{"formula": "LiGe", "sg": "I4₁/a", "xc": "DFT (PBEsol)", "magnetic moment [μB per atom]": 0.0}